Simulation summary

HgGeSe [P3m1], (11-20) surface, 3.9 Å film by DFT (PBEsol) -> CBM depth below vacuum 3.92 eV